formula  symmetry  system  method  remark  result
Ti3Ni12Al  Im-3m  -  r2SCAN, from the Fermi surface  -  directionally averaged Drude plasma energy 2.53 eV
Li4ZnTeO6  C2/m  ion: O, by: vacancy, directions: 1  a learned potential (on structures that it relaxed and DFT didn't)  -  diffusion barrier of oxygen vacancies along the easiest route, computed with a machine-learning force field (MLFF) 2.24 eV
Ti4Nb2AgHg  Pmmm  -  r2SCAN+rVV10  -  formation enthalpy -0.01 eV atom⁻¹
α-NaAlO2  R-3m  -  DFT-r2SCAN  -  hole polaron level depth (ε_pol − E_VBM) 2.19 eV; hole self-trapping energy 0.77 eV
TaW2 (0001)  P-3m1  -  DFT-r2SCAN  -  surface energy 3.57 J/m^2
Cs5Nb12O32  Cm  -  DFT-r2SCAN  with most of the surface rearranged  particle elongation (Gibbs–Wulff construction) 1.02; flatness of the Wulff polyhedron 4.24; fractional area of the dominant set of symmetry-equivalent faces on the Wulff polyhedron 69 %; area-weighted mean surface energy from the Wulff construction 0.30 J/m^2; formation energy of a 5 nm nanoparticle -2.757 eV atom⁻¹; particle sphericity from the Wulff construction 0.64
Ti2Al3  C2/m  -  DFT-PBEsol  -  formation enthalpy -0.40 eV atom⁻¹
PdIn  P213  -  DFT-r2SCAN  -  cell volume per atom 17.9 A^3/atom